sulfur(IV) oxide (space group I41/amd) was studied in PBE0-1/3 (remark: doubtful: it includes the strain energy of another functional's geometry), where its energy relative to the Aea2 structure equals 1501 meV/atom.